First-principles data

Formula, Symmetry, Functional, Result
Sr2Pd3ZnGa4, P-4m2, r²SCAN, nearest neighbours (Pd–Ga) 2.55 Å; nearest neighbours (Zn–Ga) 2.56 Å; nearest neighbours (Sr–Ga) 3.36 Å
CuNiO₂, P6₃/mmc, r2SCAN+U, nearest neighbours (Cu–O) 1.79 Å; nearest neighbours (Ni–O) 1.99 Å
Ta₄PtSi, P4/mcc, r²SCAN, nearest neighbours (Pt–Pt) 2.54 Å; nearest neighbours (Si–Si) 2.54 Å; nearest neighbours (Ta–Si) 2.65 Å
Ba5Ga2Se8, Cmce, r2SCAN+rVV10, nearest neighbours (Ga–Se) 2.37 Å; nearest neighbours (Ba–Se) 3.11 Å
VCoRuAl, F-43m, r²SCAN, nearest neighbours (Co–Al) 2.54 Å; nearest neighbours (V–Co) 2.54 Å; nearest neighbours (V–Ru) 2.54 Å
Mg2NiPt, Fm-3m, r²SCAN, nearest neighbours (Mg–Ni) 2.67 Å; nearest neighbours (Mg–Pt) 2.67 Å
SrPr₂Al₂O₇, I4/mmm, r²SCAN, nearest neighbours (Al–O) 1.85 Å; nearest neighbours (Pr–O) 2.42 Å; nearest neighbours (Sr–O) 2.64 Å
Cs2OSeCl4, Cmcm, r2SCAN+rVV10, nearest neighbours (O–Se) 1.61 Å; nearest neighbours (Se–Cl) 2.51 Å; nearest neighbours (Cs–O) 3.24 Å; nearest neighbours (Cs–Cl) 3.46 Å